Computed values

Compound  Space group  Case  Method  Remark  Result
FrKCl2  R-3m  -  PBEsol+SOC  -  c33 24.11 GPa; c44 12.15 GPa; Poisson's ratio (Hill) 0.292; polycrystalline P-wave velocity 2.608 km s⁻¹; transverse wave speed c_T in a polycrystalline solid 1.414 km s⁻¹; Debye temperature derived from elastic moduli 141.6 K
SiP (silicon monophosphide)  P-3m1  neutral vacant phosphorus site, 36-atom supercell, P-rich conditions  r²SCAN+rVV10  doubtful: it includes the strain energy of another functional's geometry  formation enthalpy 3.13 eV
In5P2S3Sb  Pmm2  -  r²SCAN  -  theoretical VBM–CBM gap 0.38 eV
AlGeMn4  Pmc21  tin replacing aluminum, substituted fraction x = 1/4  r²SCAN  doubtful: the cells may differ in a second way, such as a distortion that only some of them made, so their differences needn't come from the stated change  mean density of states in a window of roughly ±0.4 eV centred on E_F 0.567 states/eV per atom; spin polarization near the Fermi level -30.62 %; total spin magnetic moment of the cell 55.19 μB; maximum atom-resolved spin moment 3.668 μB
HfN6Ta2Zr3  Cm  neutral vacant zirconium site (site 1 of 3), relative to the pure elements, supercell of 36 atoms  r²SCAN  -  formation enthalpy 2.29 eV
In5P4Sb  Cm  -  SevenNet-0 (machine-learned potential)  -  G_Hill 21.26 GPa; polycrystalline Young's modulus (Hill) 55.63 GPa; Poisson's ratio (Hill) 0.308; Vickers hardness predicted by an empirical model 3.211 GPa; polycrystalline P-wave velocity 3.984 km s⁻¹; transverse wave speed c_T in a polycrystalline solid 2.099 km s⁻¹
N2V3  R-3c  neutral interstitial nitrogen, 40-atom supercell, V-rich conditions  PET-OMat-S (machine-learned potential)  -  formation enthalpy 1.93 eV
IrPtZnZr(100) surface  I-4m2  film thickness 4.1 Å  r²SCAN  -  mean density of states in a window of roughly ±0.2 eV centred on E_F 0.508 states/eV per atom